Compound, Symmetry, System, Theory, Result
BaSrPuN3, "C2/c, no. 15", -, r²SCAN, saturation magnetic polarisation Js 0.30 T
WPd6Cu5, Cmmm, -, r²SCAN, minimum Pd–Cu interatomic distance 2.62 Å; minimum W–Pd interatomic distance 2.63 Å
Cr6FeRh5, "Immm, no. 71", -, r²SCAN, plasma frequency 3.22 eV; Fermi velocity vF (rms) 2.42 ×10⁵ m/s; ρ0λ product 12.3 ×10⁻¹⁶ Ω m²; minimum plasma frequency 2.83 eV; Drude plasma energy (maximum over directions) 3.63 eV; product of bulk resistivity and mean free path (ρ0λ) along the optimal axis 9.96 ×10⁻¹⁶ Ω m²
Tl3Pu2HfSe6, "C2/m, no. 12", -, r²SCAN+rVV10, N(EF) 0.59 per eV per atom
NaAgMnBr4, "Imma, no. 74", -, r²SCAN+U+rVV10 shifted to the HSE06 gap, optical absorption edge at 1 μm⁻¹ (direct transitions only) 4.23 eV; calculated onset–gap separation (E_onset − E_gap) 0.67 eV; optical absorption edge at 10 μm⁻¹ (direct transitions only) 4.76 eV; optical absorption coefficient for vertical transitions at a wavelength of 589 nm 0.00 per μm; ideal PCE at 0.5 μm absorber thickness (direct transitions only) 0.1 %
LaCm4N5, "I4, no. 79", -, r²SCAN, "occupation number n_5f per Cm atom 7.1; band center ε_5f − EF of occupied Cm states -2.65 eV; 2p orbital population per N atom (occupied states) 4.0; nitrogen 2p band centre (filled states only, Fermi level at zero) -2.56 eV"
CeEuP2, "R-3m, no. 166", -, r²SCAN+rVV10, reflectance at 450 nm 36 %; reflectance at 550 nm 40 %; reflectance at 633 nm 43 %; reflectance at 650 nm 42 %
AgIrVO6, P-31c, -, r²SCAN, main component Vzz of the EFG tensor at Ag 2.31 ×10²¹ V/m²; silver electric field gradient (EFG) asymmetry parameter 0.50; main component Vzz of the EFG tensor at V 2.32 ×10²¹ V/m²; vanadium electric field gradient (EFG) asymmetry parameter 0.38; V quadrupolar coupling magnitude 2.92 MHz; highest V NQR frequency 0.615 MHz
BiVSbO6, C2/c, -, r²SCAN+U, shear modulus μ 65.5 GPa; modulus of elasticity in tension 171 GPa; Poisson coefficient 0.31; density 6.83 g/cc; bulk modulus −V(∂P/∂V) 141 GPa; elastic anisotropy (universal index) 0.83
BaPt2Sn, "Pmmn, no. 59", -, r²SCAN, elastic tensor component C11 141 GPa; elastic tensor component C12 43.2 GPa; elastic tensor component C13 40.1 GPa; elastic tensor component C22 100 GPa; elastic tensor component C23 40.8 GPa; elastic tensor component C33 89.0 GPa
BaZnInSn2, "I-4m2, no. 119", -, r²SCAN, imaginary part of the interband dielectric function at 3 eV 15; imaginary part of the interband dielectric function at 5 eV 4.6
boron carbide, "P1, no. 1", -, r²SCAN, N_2p(EF) of B in states/(eV·B atom) 0.036; N_2p(EF) of C in states/(eV·C atom) 0.24
Pd3Pt5, P4/mmm, -, r²SCAN, saturation magnetic polarisation Js 0.23 T; electron spin polarisation at εF -24 %
RuIrTe6, P-1, 193Ir Mössbauer spectrum, r²SCAN+rVV10, δ(Ir) relative to metallic Ir -0.65 mm/s
Ba2CrMoO6, I4/mmm, -, r²SCAN+U, m*_DOS (electrons) 6.1 m0; NC (300 K) 3.8e+20 cm⁻³; energy separation to the next conduction band of the same spin 0.00 eV; hole eff. mass 1.9 m0; effective hole mass for density of states calculations 3.1 m0; effective valence band density of states (300 K) 1.3e+20 cm⁻³
Na2Be2Si3O9, "Pnma, no. 62", -, r²SCAN, elastic tensor component C11 149 GPa; elastic tensor component C12 39.2 GPa; elastic tensor component C13 25.2 GPa; elastic tensor component C22 183 GPa; elastic tensor component C23 51.3 GPa; elastic tensor component C33 120 GPa